{"compound": "trigonal ordered PbS0.5Te0.5", "space_group": "P3m1", "system": "(11-20) surface plane, 8.6 Å thick film", "method": "LDA", "ionization energy [eV]": 4.7}